First-principles data

4H-SiC [P63mc], Ti on Si's site next to a vacancy of C, 4H polytype, charge +1, spin 1/2, on the hexagonal site of C and the quasi-cubic site of Si, about Cs symmetry, nucleus: C with 4 Si at 1.87 to 1.93 Å, 2.87 Å from the atom with the most spin | hybrid DFT (HSE06) | A_iso(¹³C): 37.3 MHz | anisotropic ¹³C HFC A_aniso (A∥ = A_iso + 2A_aniso): 6.37 MHz | Voronoi spin population of the atom: 0.065 electrons | integrated s spin density inside the atomic PAW sphere: 0.006 electrons | net p-electron spin within the atom's projector augmented-wave sphere: 0.033 electrons
C [Fd-3m], O on C's site, charge -1, spin 1/2, about Cs symmetry, nucleus: C with 4 C at 1.49 to 1.55 Å, 1.49 Å from the atom with the most spin | hybrid DFT (HSE06) | A_iso(¹³C): -20.2 MHz | anisotropic ¹³C HFC A_aniso (A∥ = A_iso + 2A_aniso): 0.98 MHz | Voronoi spin population of the atom: -0.005 electrons | integrated s spin density inside the atomic PAW sphere: -0.003 electrons | net p-electron spin within the atom's projector augmented-wave sphere: -0.014 electrons